Calculated properties

DFT (PBEsol) predicts that Sc4InN5 [R-3m] (+1.6% biaxial strain in the (0001) plane, other dimensions held) has a mean distance to the nearest neighbour of 2.265 Å, a shortest distance from Sc to its first shell of neighbours of 2.242 Å and a longest distance from Sc to its first shell of neighbours of 2.275 Å.
DFT (PBE) gives a freestanding sheet of Zr2HfSnTe8 (+1.6% in-plane biaxial strain) a mean distance to the nearest neighbour of 2.915 Å, a height between the outermost atoms of 3.518 Å, a shortest distance from Sn to its first shell of neighbours of 3.052 Å and a longest distance from Sn to its first shell of neighbours of 3.069 Å.
DFT (PBEsol) gives rhombohedral ordered Cd0.5Zn0.5Te [R3m] (under +3.6% shear between [1-100] and [0001]) a mean distance to the nearest neighbour of 2.677 Å, a shortest distance from Te to its first shell of neighbours of 2.630 Å and a longest distance from Te to its first shell of neighbours of 2.801 Å.
DFT (LDA) gives hexagonal Hf3Co3GeSi2 [P-6] (cell parameters taken from Ti3Co3GeSi2) a mean distance to the nearest neighbour of 2.387 Å and a mean distance from the Hf site to its 15 nearest neighbours of 2.795 Å.